formula; space group; theory; remark; mh* (harmonic average over directions) [m_0]
cubic CaGeO3 perovskite; Pm-3m; PBEsol; doubtful; 0.908
Li2O2Sr; I41/amd; PBEsol; doubtful; 1.659